DFT results

Formula; Case; Theory; Remark; Result
initially bare Si(111), with adatoms and rest atoms (2×2), after adsorbing 2.6 I per nm²; reaction 1/2 I2(g) → I(surface), 1.53 nm² cell; RPBE//r2SCAN+rVV10; "r2SCAN+rVV10 missed its lab check on metals; a rebuilt layer, which a real surface needn't reach"; "mean energy change of the reaction on going from zero to this coverage -1.58 eV; average ΔE of reaction over the coverage range from 1.3 per nm² to the present coverage -1.57 eV"
Ag(111) + 10.4 Br/nm² (adsorbed on the bare surface); reaction 1/2 Br2(g) → Br(surface), 0.86 nm² supercell; RPBE//r2SCAN+rVV10; "r2SCAN+rVV10 missed its lab check; a rebuilt layer, which a real surface needn't reach"; "mean energy change of the reaction on going from zero to this coverage -0.80 eV; average ΔE of reaction over the coverage range from 7.0 per nm² to the present coverage -0.61 eV"
initially bare ZrN(100) with 1.2 N per nm² removed and 2 O put in place of each; reaction N(surface) + 2 H2O(g) → 2 O(surface) + NH3(g) + 1/2 H2(g), 0.84 nm² supercell; RPBE//r2SCAN+rVV10; not checked against measurements; mean energy change of the reaction on going from zero to this coverage -1.27 eV
Rh(111) + 5.4 Br/nm² (adsorbed on the bare surface); reaction 1/2 Br2(g) → Br(surface), 0.75 nm² supercell; RPBE//r2SCAN+rVV10; "r2SCAN+rVV10 missed its lab check; r2SCAN+rVV10's magnetism here may be an artefact"; "mean energy change of the reaction on going from zero to this coverage -1.49 eV; average ΔE of reaction over the coverage range from 4.0 per nm² to the present coverage -1.31 eV"
initially bare α-Al2O3(1-102), after replacing 8.2 O per nm² by 2 F each; reaction O(surface) + 2 HF(g) → 2 F(surface) + H2O(g), 1.22 nm² cell; r2SCAN+rVV10; "not checked against measurements; a rebuilt layer, which a real surface needn't reach"; "mean energy change of the reaction on going from zero to this coverage -2.23 eV; average ΔE of reaction over the coverage range from 6.6 per nm² to the present coverage -2.16 eV"